Computed values

Within r²SCAN, for the best-conducting or the mean polarisation, Sr3Ni4Zn4 (I-43m) is found to have a lowest plasmon energy for the electric field along the most conductive direction or averaged over directions of 11.14 eV.
Sr$_{3}$Si$_{6}$O$_{9}$N$_{4}$ (No. 143) was studied in r2SCAN meta-GGA, where its magnetization M equals 0.0 μB/atom.